compound, space group, case, theory, electronic density of states near the Fermi level (within about 0.4 eV) [states/eV per atom]
La2Au6Al, P-3m1, "neutral native gold interstitial (Au(i)), supercell size: 27 atoms", rMS-RPBEl, 0.467